Simulation summary

Calculations on Nb at the Hf position neighboring Zr at the Hf position in baddeleyite-type HfO<sub>2</sub> (charge 0, spin 1/2, about C1 symmetry, nucleus: Nb with 7 O at 2.00 to 2.26 Å, part of the defect and with the most spin) with HSE06 (remark: transition-metal guests' couplings missed their lab check; the orbital term is left out, and may be large) yield an axial part (A∥ − A<sub>iso</sub>)/2 of the niobium-93 hyperfine tensor of 108 MHz.